Q: What does DFT (r2SCAN) give for orthorhombic B2 Lu1 Ru1 in Pnma, #62 (face: (1 0 1), rich: B)?
A: The γ_(101) (most stable termination, B-rich limit) is 1.89 J/m2 and the work function of the energetically preferred (101) termination in the boron-rich limit is 3.37 eV.